Simulation summary

With PBEsol+DMFT, we obtain for YFeC2 (#9) a maximum long-time d-shell magnetic moment in the paramagnetic phase of 0.496 Bohr magnetons, a largest instantaneous d-electron local moment of 1.790 Bohr magnetons and a quasiparticle mass enhancement factor m*/mb of 1.599.

With PBEsol+DMFT, we obtain for TiCo2Cu (P4/mmm) a maximum long-time d-shell magnetic moment in the paramagnetic phase of 0.315 Bohr magnetons, a largest instantaneous d-electron local moment of 1.619 Bohr magnetons and a quasiparticle mass enhancement factor m*/mb of 1.573.

Calculations on LaTiGe (#129) with PBEsol+DMFT yield a maximum long-time d-shell magnetic moment in the paramagnetic phase of 0.359 Bohr magnetons, a largest instantaneous d-electron local moment of 1.654 Bohr magnetons and a quasiparticle mass enhancement factor m*/mb of 1.212.

With PBEsol+DMFT, we obtain for Y2Co3Ru3Ni4 (#191) (superlattice period 2 + 2) a maximum long-time d-shell magnetic moment in the paramagnetic phase of 0.789 Bohr magnetons, a largest instantaneous d-electron local moment of 1.611 Bohr magnetons and a quasiparticle mass enhancement factor m*/mb of 1.944.

Calculations on B2 VRu (#221) with PBEsol+DMFT yield a maximum long-time d-shell magnetic moment in the paramagnetic phase of 0.426 Bohr magnetons, a largest instantaneous d-electron local moment of 1.881 Bohr magnetons and a quasiparticle mass enhancement factor m*/mb of 1.369.

With PBEsol+DMFT, we obtain for 1T-NbTe2 (P-3m1) a maximum long-time d-shell magnetic moment in the paramagnetic phase of 0.233 Bohr magnetons, a largest instantaneous d-electron local moment of 1.775 Bohr magnetons and a quasiparticle mass enhancement factor m*/mb of 1.148.

Calculations on rhombohedral MoS2 with PBEsol+DMFT yield a maximum long-time d-shell magnetic moment in the paramagnetic phase of 0.022 Bohr magnetons and a largest instantaneous d-electron local moment of 1.725 Bohr magnetons.

With PBEsol+DMFT, we obtain for HfZrTi2Ge2 (#99) (superlattice period 1 + 1) a maximum long-time d-shell magnetic moment in the paramagnetic phase of 0.298 Bohr magnetons, a largest instantaneous d-electron local moment of 1.659 Bohr magnetons and a quasiparticle mass enhancement factor m*/mb of 1.244.

With PBEsol+DMFT, we obtain for Sc4CoZnAlGa (#166) (superlattice period 2 + 2) a maximum long-time d-shell magnetic moment in the paramagnetic phase of 0.632 Bohr magnetons, a largest instantaneous d-electron local moment of 1.569 Bohr magnetons and a quasiparticle mass enhancement factor m*/mb of 1.483.

Calculations on LaV2Si2C (#123) with PBEsol+DMFT yield a maximum long-time d-shell magnetic moment in the paramagnetic phase of 0.368 Bohr magnetons, a largest instantaneous d-electron local moment of 1.827 Bohr magnetons and a quasiparticle mass enhancement factor m*/mb of 1.362.

With PBEsol+DMFT, we obtain for Pd2AgSn (#225) a maximum long-time d-shell magnetic moment in the paramagnetic phase of 0.017 Bohr magnetons, a largest instantaneous d-electron local moment of 0.653 Bohr magnetons and a quasiparticle mass enhancement factor m*/mb of 1.015.

With PBEsol+DMFT, we obtain for ordered Cr2As0.5P0.5 (#129) (superlattice period 2 + 2) (remark: not the ground state) a maximum long-time d-shell magnetic moment in the paramagnetic phase of 2.805 Bohr magnetons and a largest instantaneous d-electron local moment of 3.234 Bohr magnetons.

Calculations on FeCo2Si (Fm-3m) with PBEsol+DMFT yield a maximum long-time d-shell magnetic moment in the paramagnetic phase of 2.480 Bohr magnetons and a largest instantaneous d-electron local moment of 2.694 Bohr magnetons.

Calculations on Sc2IrNi (Fm-3m) with PBEsol+DMFT yield a maximum long-time d-shell magnetic moment in the paramagnetic phase of 0.090 Bohr magnetons, a largest instantaneous d-electron local moment of 1.000 Bohr magnetons and a quasiparticle mass enhancement factor m*/mb of 1.151.

With PBEsol+DMFT, we obtain for LaNb2Si2C (#123) a maximum long-time d-shell magnetic moment in the paramagnetic phase of 0.136 Bohr magnetons, a largest instantaneous d-electron local moment of 1.697 Bohr magnetons and a quasiparticle mass enhancement factor m*/mb of 1.095.

Calculations on Y2Ni2Au (#65) with PBEsol+DMFT yield a maximum long-time d-shell magnetic moment in the paramagnetic phase of 0.078 Bohr magnetons, a largest instantaneous d-electron local moment of 0.994 Bohr magnetons and a quasiparticle mass enhancement factor m*/mb of 1.164.

Calculations on TiCo2As2 (P-3m1) with PBEsol+DMFT yield a maximum long-time d-shell magnetic moment in the paramagnetic phase of 0.190 Bohr magnetons, a largest instantaneous d-electron local moment of 1.620 Bohr magnetons and a quasiparticle mass enhancement factor m*/mb of 1.340.

Calculations on Ga2RuIr (#225) with PBEsol+DMFT yield a maximum long-time d-shell magnetic moment in the paramagnetic phase of 0.035 Bohr magnetons, a largest instantaneous d-electron local moment of 1.421 Bohr magnetons and a quasiparticle mass enhancement factor m*/mb of 1.085.

Calculations on Zr4Co3Ga (P4/mmm) with PBEsol+DMFT yield a maximum long-time d-shell magnetic moment in the paramagnetic phase of 0.551 Bohr magnetons, a largest instantaneous d-electron local moment of 1.508 Bohr magnetons and a quasiparticle mass enhancement factor m*/mb of 1.617.

Calculations on LiPd2 (Fd-3m) with PBEsol+DMFT yield a maximum long-time d-shell magnetic moment in the paramagnetic phase of 0.044 Bohr magnetons, a largest instantaneous d-electron local moment of 0.651 Bohr magnetons and a quasiparticle mass enhancement factor m*/mb of 1.090.